Calculated properties

Q: What does transition-state theory on optB88-vdW//r2SCAN+rVV10 give for the reaction O-H* + HfCl4 → O-HfCl3* + HCl at a full inhibitor layer of (dimethylamino)trimethylsilane (bound by SiMe3(NMe2) + H* → SiC3H9* + C2H7N; 2.0 per nm²), less one molecule per cell, on β-Si3N4(0001) with 6.0 OH and 6.0 NH per nm² (1.50 nm² cell, gas at 10 Pa) (remark: not checked against measurements; from a constrained structure, not a true saddle; the slab has a lower form; with estimated vibrations)?
A: The log10 of the net rate per site in s⁻¹ at 150 °C, for this reaction in the absence of competing ones is -4.5, the log10 of the net rate per site in s⁻¹ at 250 °C, for this reaction in the absence of competing ones is -1.2 and the log10 of the net rate per site in s⁻¹ at 350 °C, for this reaction in the absence of competing ones is 1.1.